DFT results

## WTe2, ultrathin sheet, biaxial strain ε_∥ = +0.75%
DFT-PBE results
ionization potential (IP): 4.72 eV

## InGaSSe, sheet
DFT-HSE06 results
ionization potential (IP): 6.55 eV

## MnI2, sheet, -1% uniaxial strain along a shortest lattice vector
DFT-PBEsol results
ionization potential (IP): 5.30 eV

## SnPtS4, ultrathin sheet
DFT-r2SCAN results
ionization potential (IP): 6.45 eV

## CoBr2, ultrathin sheet, uniaxial strain of +2.4% parallel to the shortest primitive vector, no Poisson relaxation
revPBE results
ionization potential (IP): 5.74 eV

## CrOBr, sheet
DFT-HSE06 results
ionization potential (IP): 6.95 eV

## BiTeCl, sheet
DFT-r2SCAN results
ionization potential (IP): 6.30 eV

## MoSTe, ultrathin sheet, uniaxial ε = +2% along the shortest lattice translation
DFT-PBEsol results
remark: doubtful
ionization potential (IP): 5.76 eV

## ZrS2, ultrathin sheet
DFT-PBE results
ionization potential (IP): 6.68 eV

## GeSe, ultrathin sheet
DFT-PBE results
ionization potential (IP): 4.52 eV

## TiSnS4, ultrathin sheet, biaxial strain ε_∥ = +4.8%
DFT-PBEsol results
ionization potential (IP): 6.55 eV

## HfTiO6, ultrathin sheet
DFT-HSE06 results
remark: doubtful
ionization potential (IP): 9.32 eV

## SnSc2Se4, ultrathin sheet
r2SCAN+rVV10 results
remark: doubtful
ionization potential (IP): 5.57 eV

## Nb4SiSe4, ultrathin sheet
PBE0@PBE results
remark: doubtful: the step to a band edge, which was taken from another method's bands, may not hold here
ionization potential (IP): 5.63 eV

## In2SeS, sheet
PBEsol+SOC results
remark: doubtful
ionization potential (IP): 6.26 eV

## Bi2In2SeTe5, ultrathin sheet
DFT-PBEsol results
remark: doubtful
ionization potential (IP): 5.17 eV

## GeSSe, sheet, on the lattice of SnSSe
DFT-HSE06 results
ionization potential (IP): 6.76 eV

## AuCl, ultrathin sheet
revPBE+D3(BJ) results
ionization potential (IP): 5.68 eV

## In2TeSe, ultrathin sheet
DFT-r2SCAN results
remark: doubtful
ionization potential (IP): 5.67 eV

## Bi2Se3, ultrathin sheet
LAK results
ionization potential (IP): 6.32 eV

## TiPt2S2Se4, ultrathin sheet, uniaxial ε = -2% along the shortest lattice translation
SCAN results
remark: doubtful
ionization potential (IP): 5.66 eV

## Sc2In2SeS3Te2, ultrathin sheet
DFT (LDA) results
remark: doubtful
ionization potential (IP): 5.69 eV

## MgSn2O3, ultrathin sheet, uniaxial ε = +2% along the shortest lattice translation
HSE06@PBE results
ionization potential (IP): 5.54 eV

## As2Se3, sheet, +2.4% uniaxial strain along a shortest lattice vector, other dimensions held
WC results
ionization potential (IP): 5.28 eV

## HfSnSeS3, ultrathin sheet, -1.6% in-plane uniaxial strain perpendicular to the shortest lattice vector
DFT-PBE results
ionization potential (IP): 6.34 eV

## BiAs3Se3Te3, ultrathin sheet, fixed BiSb3Se3Te3 cell
DFT-r2SCAN results
ionization potential (IP): 5.64 eV

## ScSbSTe2, sheet
DFT-PBEsol results
remark: doubtful
ionization potential (IP): 4.37 eV

## InGaS2, ultrathin sheet
DFT-PBE results
ionization potential (IP): 6.34 eV

## BiSbTe3, ultrathin sheet
DFT (LDA) results
ionization potential (IP): 5.32 eV

## MoO3, ultrathin sheet, biaxial strain ε_∥ = +0.75%
DFT-PBEsol results
ionization potential (IP): 8.53 eV

## SnGeSe4, ultrathin sheet
PBE+D3 results
ionization potential (IP): 5.83 eV

## Bi2InSbTe6, ultrathin sheet
DFT-PBE results
remark: doubtful
ionization potential (IP): 5.13 eV